ordered Zr$_{0.5}$Ti$_{0.5}$Si [P2$_{1}$/m, monoclinic] / GGA-PBEsol / formation energy: -0.9 eV atom⁻¹
ordered Zn$_{0.5}$Cd$_{0.5}$Se$_{0.5}$S$_{0.25}$Te$_{0.25}$ [Pmm2, orthorhombic] / r2SCAN meta-GGA / mean Zn–neighbor distance (4 nearest neighbors): 2.497 Å
CuAl2-type FeGe$_{2}$ / r2SCAN meta-GGA (remark: not the ground state) / net magnetic moment μ: 0.5 μ_B/atom
ordered Si$_{0.5}$Ge$_{0.25}$Sn$_{0.25}$ [P3m1, trigonal], (11$\bar{2}$0) surface plane, 10.3 Å thick hydrogen-passivated film / HSEsol / computed E$_{gap}$: 1.6 eV
Hf$_{4}$TiSnSiGeO$_{16}$ [Pmmm, orthorhombic] / AM05 / volume per atom: 11 Å3/atom
ordered Al$_{0.75}$Ga$_{0.25}$P$_{0.125}$As$_{0.875}$ [Cm, monoclinic] / revPBE / formation energy: -0.5 eV atom⁻¹
rocksalt ZrN, (001) surface plane, thickness t = 4.6 Å / rev-vdW-DF2 / density of states N(E) averaged over approximately E$_{F}$ ± 0.2 eV: 0.506 states/eV per atom
LaAlH6 [R-3m], neutral La vacancy, 64-atom cell, from the pure elements / GGA-PBE (remark: doubtful: it includes the strain energy of another functional's geometry) / E$_{f}$: 9.9 eV